First-principles data

formula  system  method  remark  decadic logarithm of the uptake rate ratio r(Mo(110))/r(SiO₂) at 150 °C
bare Mo(110) versus amorphous SiO2 with 4.1 OH per nm²  initial uptake of Mo(CO)6 after the inhibitor HCOOH (100 Pa; a full layer wherever it stays), precursor at 10 Pa  transition-state theory on rev-vdW-DF2//r2SCAN+rVV10 (no better than guessing on published processes)  this method missed its lab check on sticking probabilities; first steps on ideal surfaces, not a film's selectivity; one patch of a glass that a learned potential made; the slab has a lower form; this approach missed its lab check on selectivity; uptake on SiO2 is rough  -7.3